Simulation summary

electron-induced dipolar dissociation of gaseous SnOCl2 into Cl⁻ and rearranged SnOCl⁺ | CCSD(T)//ωB97X-D3(BJ) (remark: not checked against measurements) | thermodynamic threshold energy at 0 K: 8.07 eV
a-SiO2 with OH coverage of 4.1 nm⁻², N atom (in C4H13N2Si; bonded to 2 C and Si) of the adsorbed product of the step O-H* + SiH(NMe2)3 → O-SiH(NMe2)2* + HNMe2, surface coverage 0.69 nm⁻² | PBEsol ΔSCF on r2SCAN+rVV10 geometries (remark: not checked against measurements; one small patch, and a learned potential made the glass; the surface is metastable, as it has a lower form; the product may have lower forms) | N 1s CLS (ref.: N bonded to 2 C and Si in SiH(NMe2)3 gas): 0.32 eV
gaseous VBr4, name: vanadium tetrabromide | binary-encounter-Bethe (BEB) theory on Hartree-Fock orbitals with an ωB97M-V threshold (remark: not checked against measurements; its ionization threshold is unsure; Hartree-Fock's electronic state may differ from DFT's) | peak electron-impact TICS: 18.0 Å² | position of the maximum in the electron ionisation cross-section: 66 eV
amorphous TiO2 with 4.1 OH per nm², reaction Ru(tmm)(CO)3 → Ru(tmm)(CO)2* + CO (Ru(tmm)(CO)3 = tricarbonyl(trimethylenemethane)ruthenium) at a full inhibitor layer of butylphosphonic acid (bound by BuPO3H2 + OH* → PC4H10O3* + H2O; 3.4 per nm²), 1.46 nm² cell | rev-vdW-DF2//r2SCAN+rVV10 (remark: not checked against measurements; one patch of a glass that a learned potential made) | energy of the transition state with respect to the separated reactants: 1.80 eV | activation barrier relative to the adsorbed state: 2.45 eV | ETS(inhibited) − ETS(uninhibited), each at its best site: 0.75 eV | reaction energy before product desorption, relative to the separated reactants: 1.25 eV | E(separated products) − E(separated reactants): 1.39 eV
rhombohedral LaAlO3 (space group R-3c), V_La-V_O, most stable configuration of each charge state | HSEsol (remark: rough, as the host's stress is far from linear; not checked against measurements) | P_min (q = -1, EF at VBM), lowest principal value of the elastic dipole tensor Pij (P > 0 for expansion): -7.6 eV | second-largest principal value of the elastic dipole tensor Pij at q = -1 with the Fermi level at the valence band edge (positive sign for expansion): 0.7 eV | P_max(q = -1, EF = E_VBM), largest eigenvalue of the elastic dipole tensor (positive = expansion): 4.3 eV
gaseous Pt(allyl)2, name: bis(allyl)platinum | ωB97M-V//ωB97X-D3(BJ) (remark: not checked against measurements) | vertical ionization energy: 7.88 eV | first adiabatic ionization energy: 7.50 eV
I in place of one Mo atom 4.1 Å below the Si-terminated Mo3Si(110) surface | RPBE on rescaled rev-vdW-DF2 geometries (remark: the same calculation in rev-vdW-DF2 missed its lab check on pure metals) | reaction energy for substituting I for Mo, consuming HI(g) and yielding ½ H2(g) and Mo(s): 5.65 eV
bare W(110), ordered monolayer of the carboxylic acid C19H38O2 (R-COOH → RCOO* + ½ H2, R = octadecyl), 4.72 molecules per nm², 1 per cell | r2SCAN+rVV10 on rev-vdW-DF2 geometries (remark: this kind of calculation missed its lab check; such changes were mostly too negative) | change in work function after coating (Δφ): -2.38 eV
reaction NbI5(g) + 2 SiHCl3(g) + 9/2 H2(g) → NbSi2(s) + 6 HCl(g) + 5 HI(g) | ωB97M(2) with measured sublimation enthalpies and rev-vdW-DF2's formation energy of the solid (remark: the same calculation in ωB97M-V missed its lab check) | enthalpy of reaction at 298 K: 5.38 eV
MoF5/Mo(110) | RPBE//rev-vdW-DF2 (remark: the same calculation in rev-vdW-DF2 missed its lab check; some starts fell apart, so it may be short-lived) | adsorption energy, with more negative values meaning stronger binding: -2.62 eV | reaction energy of formation from solid molybdenum, gaseous HF and gaseous H2: -3.29 eV
wurtzite AlN (space group P63mc), H_i, net magnetization 0 μB (q = +1), 1 μB (q = 0), metastable geometry for q = +1 | DD-r2SCAN (remark: one charge is never the lowest (negative U); one vibration describes it poorly; from an extrapolated curve; such barriers missed their lab check, and real ones can be far lower) | electron capture barrier Eb (classical, CCD, initial charge state q = +1): 0.04 eV | Marcus activation energy for electron capture by the defect in charge state +1: 0.07 eV
α-Al2O3 (0001), clean surface, reaction Al* + 3 HCl(g) + NH3(g) → Al vacancy holding 3 H + AlCl3(NH3)(g) at a top Al atom (originally bonded to 3 O), 1.37 nm² supercell | rev-vdW-DF2//r2SCAN+rVV10 (remark: not checked against measurements) | total reaction energy per atom removed: -2.78 eV